compound; space group; method; result
Cm2Br5; #11; r2SCAN+rVV10; "mean Bader volume per curium atom 21.5 Å3; mean atoms-in-molecules (AIM) basin volume for Br 33.0 Å3"
Y5Ni2Ga; #140; r2SCAN; density of states at the Fermi energy 0.93 per eV per atom
Tl2NiCl2F2; #12; r2SCAN+U+rVV10; m_e* 4.60 m0
La2Pd3CuP4; #115; r2SCAN; "absorption cross section per particle volume (C_abs/V) for a small sphere immersed in water, 400 to 700 nm 15 μm²/μm³; absorption cross section per particle volume (C_abs/V) for a small sphere immersed in water, 700 to 1350 nm 8.9 μm²/μm³"
SrRh4B4; #86; r2SCAN; elastic modulus c16 12.9 GPa
Ac2Pu2O7; #227; r2SCAN; D_calc 9.58 g/cm3
Cs2TiI5; I4mm; r2SCAN+U+rVV10; cell volume per atom 47.9 A^3/atom
LaHfNi2Al4; Amm2; r2SCAN; "absorptive part of the interband relative permittivity at 3 eV 16; absorptive part of the interband relative permittivity at 5 eV 9.6"
MgPd9Te2; #123; r2SCAN; "Pd 4d electron count per atom (filled states) 9.4; occupied Pd 4d band centre relative to E_F -2.71 eV; Te 5s electron count per atom (filled states) 1.8; occupied Te 5s band centre relative to E_F -12.41 eV; Te 5p electron count per atom (filled states) 3.8; occupied Te 5p band centre relative to E_F -5.47 eV"
CaBe2Ge2-type LaPt2Ge2; -; r2SCAN; "absorptive part of the interband relative permittivity at 3 eV 8.1; absorptive part of the interband relative permittivity at 5 eV 8.5"
C12H13O9Rb; #2; r2SCAN+rVV10; "elastic modulus c45 -2.5 GPa; elastic modulus c46 -3.0 GPa; elastic modulus c56 1.0 GPa"
ordered Ba0.5Ca0.5La; #99; r2SCAN; "ħω_p 2.29 eV; RMS Fermi velocity 2.83 ×10⁵ m/s; ρ_0λ product 29.8 ×10⁻¹⁶ Ω m²; minimum plasma frequency 1.11 eV; maximum plasma frequency 2.70 eV; best-axis ρλ 22.1 ×10⁻¹⁶ Ω m²"